First-principles data

trigonal Co1 Fe1 Mn1 (space group P3m1) | MEAM (force field) | lowest optical phonon at the zone centre (negative if imaginary) 93.49 cm⁻¹
tetragonal ordered InP0.25As0.75 (space group I-42m) | PBE+D3(BJ) | lowest optical phonon at the zone centre (negative if imaginary) 48.72 cm⁻¹
monoclinic Ca2 Cd2 Hg1 Mg1 O6 (space group Cm) | SevenNet-l3i5 (machine-learned potential) | lowest optical phonon at the zone centre (negative if imaginary) 45.11 cm⁻¹
tetragonal Cl1 I1 Li6 Se2 (space group P4/mmm) | PBE+D3(BJ) | lowest optical phonon at the zone centre (negative if imaginary) -138.8 cm⁻¹
trigonal ordered Ge0.25Si0.75 (space group P3m1), uniaxial strain ε = -1.6% along [0001] | Tersoff (force field) | lowest optical phonon at the zone centre (negative if imaginary) 140.3 cm⁻¹
trigonal Al1 Ga1 N1 P1 (space group P3m1), (0001)-plane biaxial strain: -0.8% | PBE | lowest optical phonon at the zone centre (negative if imaginary) 75.05 cm⁻¹
tetragonal Co2 Cu1 Ni1 (space group I4/mmm) | PBE | lowest optical phonon at the zone centre (negative if imaginary) 181.0 cm⁻¹
NiAs-type MnSe (space group P63/mmc) | PBE | lowest optical phonon at the zone centre (negative if imaginary) 81.00 cm⁻¹
tetragonal Bi1 Ca1 Re1 Sb1 (space group I4/mmm) | MACE-MPA-0 (machine-learned potential) | lowest optical phonon at the zone centre (negative if imaginary) -103.6 cm⁻¹
tetragonal ordered Ta0.5Nb0.5C (space group P4/mmm), under uniaxial strain of +1.5% in the [110] direction, other dimensions fixed | r²SCAN | lowest optical phonon at the zone centre (negative if imaginary) 170.0 cm⁻¹
δ-AuSn (space group P63/mmc), under +3% shear between [0001] and [11-20] | PBEsol | lowest optical phonon at the zone centre (negative if imaginary) 53.16 cm⁻¹
B4 MgO | PET-OMat-S (machine-learned potential) | lowest optical phonon at the zone centre (negative if imaginary) 185.2 cm⁻¹